Calculated properties

Formula  Symmetry  Functional  Bulk modulus B [GPa]
Ga7As4Sb3  R3m, no. 160  GGA-PBEsol  59